First-principles data

PET-MAD-S 1.6 (machine-learned potential) run on CaYPd₆ in P6̄m2, Yᵢ⁰, 24-atom supercell, referenced to the pure elements (remark: doubtful: the cell, or its vacuum, may be too small for this result) finished: formation energy E_f = 1.78 eV